With r2SCAN+rVV10, we obtain for C10H13BrO2 (P21) a n(C 2p) per atom summed over filled states of 2.8, a normalized first moment of the occupied C 2p projected density of states about the VBM of -4.74 eV, a n(H 1s) per atom summed over filled states of 0.7, a normalized first moment of the occupied H 1s projected density of states about the VBM of -5.27 eV, a n(O 2p) per atom summed over filled states of 4.5 and a normalized first moment of the occupied O 2p projected density of states about the VBM of -3.21 eV.
With r²SCAN, we obtain for orthorhombic Os₂Na₂O₇ (No. 74) a n(Os 5d) per atom summed over filled states of 5.1, a barycentre of the filled part of the Os 5d band referenced to the Fermi energy of -5.48 eV, a n(O 2p) per atom summed over filled states of 4.8 and a barycentre of the filled part of the O 2p band referenced to the Fermi energy of -4.38 eV.
Calculations on orthorhombic InY₃S₆ (No. 58) with r²SCAN yield a n(Y 4d) per atom summed over filled states of 1.7, a n(In 5s) per atom summed over filled states of 0.9, a normalized first moment of the occupied In 5s projected density of states about the VBM of -6.26 eV, a n(In 5p) per atom summed over filled states of 1.6, a n(S 3p) per atom summed over filled states of 4.7 and a normalized first moment of the occupied S 3p projected density of states about the VBM of -2.29 eV.
With r²SCAN, we obtain for orthorhombic Pt₆Pd₅Ta (No. 71) a n(Ta 5d) per atom summed over filled states of 3.6, a barycentre of the filled part of the Ta 5d band referenced to the Fermi energy of -3.82 eV, a n(Pd 4d) per atom summed over filled states of 9.3, a barycentre of the filled part of the Pd 4d band referenced to the Fermi energy of -2.82 eV, a n(Pt 5d) per atom summed over filled states of 8.9 and a barycentre of the filled part of the Pt 5d band referenced to the Fermi energy of -3.33 eV.
Calculations on tetragonal ordered Zr₀.₅Ti₀.₅Cu (No. 123) with r²SCAN yield a n(Zr 4d) per atom summed over filled states of 3.3, a barycentre of the filled part of the Zr 4d band referenced to the Fermi energy of -1.86 eV, a n(Ti 3d) per atom summed over filled states of 3.0, a barycentre of the filled part of the Ti 3d band referenced to the Fermi energy of -1.79 eV, a n(Cu 3d) per atom summed over filled states of 9.6 and a barycentre of the filled part of the Cu 3d band referenced to the Fermi energy of -3.43 eV.
With r2SCAN+rVV10, we obtain for monoclinic PtY₄Te₂Se (No. 10) a n(Y 4d) per atom summed over filled states of 2.1, a barycentre of the filled part of the Y 4d band referenced to the Fermi energy of -3.00 eV, a n(Pt 5d) per atom summed over filled states of 8.9, a barycentre of the filled part of the Pt 5d band referenced to the Fermi energy of -3.74 eV, a n(Te 5s) per atom summed over filled states of 1.7 and a barycentre of the filled part of the Te 5s band referenced to the Fermi energy of -12.31 eV.
Calculations on Ag2Zn7Ga2 (C2/m) with r²SCAN yield a n(Ga 4p) per atom summed over filled states of 3.2 and a barycentre of the filled part of the Ga 4p band referenced to the Fermi energy of -3.84 eV.
With r²SCAN, we obtain for Tb3Co4Sn13 (Pm-3n) a n(Tb 5d) per atom summed over filled states of 2.3, a barycentre of the filled part of the Tb 5d band referenced to the Fermi energy of -2.90 eV, a n(Co 3d) per atom summed over filled states of 8.1, a barycentre of the filled part of the Co 3d band referenced to the Fermi energy of -1.71 eV, a n(Sn 5s) per atom summed over filled states of 1.5 and a barycentre of the filled part of the Sn 5s band referenced to the Fermi energy of -7.33 eV.